Task: estimate the DFT (r2SCAN) result for the (001) surface of ThSiTe [I4/mmm].
Answer: surface energy 0.19 J/m²

Q: What does DFT (r2SCAN) give for the (201) surface of Gd8MnAl7O24 [P-1]?
A: The surface energy is 1.47 J/m².

Task: estimate the DFT (r2SCAN) result for the (101) surface of K2MgSiO4 [Pca21].
Answer: surface energy 0.81 J/m²

Task: estimate the DFT (r2SCAN) result for the (170) surface of TaWB [Cmcm].
Answer: surface energy 3.69 J/m²